c-Si, nitrogen–carbon defect pair (NSi–CSi), charge 0, spin 1/2, about C3v symmetry, nucleus: Si with 4 Si at 2.35 to 2.36 Å, 5.54 Å from the atom with the most spin, mean of 3 alike
functional: HSE06
remark: sensitive to the k-mesh; rough, as it's sensitive to the k-mesh; the isotropic part lacks core polarization
isotropic ²⁹Si hyperfine coupling a: -7.07 MHz
axial ²⁹Si hyperfine coupling b (A∥ = a + 2b): -1.89 MHz